r²SCAN gives BaAgAl₃ (space group I4mm) an energy of formation of -0.3 eV/atom.